Within r²SCAN, ZrIr2Pd (P4/mmm) is found to have a density of states N(E) averaged over approximately E_F ± 0.4 eV of 0.662 states/eV per atom.